Calculated properties

We ran rev-vdW-DF2 on the loss of one Br atom from adsorbed AlHBr2 to the W(110) surface, leaving AlHBr* and Br* (remark: the saddle is mainly another motion than the bond's breaking) and found that its stretched Al-Br bond length in the TS geometry (bond breaking) is 2.50 Å, its magnitude of the TS imaginary frequency with the slab atoms held fixed is 9 cm^-1, its net Bader charge of the adsorbate at the transition state is -0.23 e and its ΔE_ZPE‡ for the forward reaction is -0.01 eV.

When the elementary step Al(CH3CH(CH2)CH3)Br2* → Br* + Al(CH3CH(CH2)CH3)Br* on the Al termination of Al3Ti(110) is calculated with rev-vdW-DF2, the stretched Al-Br bond length in the TS geometry (bond breaking) is 3.26 Å, the magnitude of the TS imaginary frequency with the slab atoms held fixed is 36 cm^-1, the net Bader charge of the adsorbate at the transition state is -1.23 e and the ΔE_ZPE‡ for the forward reaction is 0.00 eV.

When the reaction AlBrI2* → AlI2* + Br* on Al-terminated Al3Ta(110) is calculated with rev-vdW-DF2, the stretched Al-Br bond length in the TS geometry (bond breaking) is 4.88 Å, the magnitude of the TS imaginary frequency with the slab atoms held fixed is 12 cm^-1, the net Bader charge of the adsorbate at the transition state is -1.16 e and the ΔE_ZPE‡ for the forward reaction is -0.01 eV.

We ran rev-vdW-DF2 on the reaction Al(N(CH3)2)2Br* → Al(N(CH3)2)2* + Br* on Al-terminated γ-TiAl(110) and found that its stretched Al-Br bond length in the TS geometry (bond breaking) is 3.17 Å, its magnitude of the TS imaginary frequency with the slab atoms held fixed is 43 cm^-1, its net Bader charge of the adsorbate at the transition state is -1.45 e and its ΔE_ZPE‡ for the forward reaction is -0.03 eV.

When the reaction Al(CH3)Br2* → Al(CH3)Br* + Br* on Al/Sc-terminated Al3Sc(111) is calculated with rev-vdW-DF2, the stretched Al-Br bond length in the TS geometry (bond breaking) is 3.32 Å, the magnitude of the TS imaginary frequency with the slab atoms held fixed is 30 cm^-1, the net Bader charge of the adsorbate at the transition state is -0.90 e and the ΔE_ZPE‡ for the forward reaction is 0.00 eV.